Simulation summary

compound; theory; remark; ΔE_rxn (species adsorbed separately) [eV]
BCl(a) → B(a) + Cl(a) dissociation step on the Mo(111) facet; rev-vdW-DF2; not checked against measurements; -0.76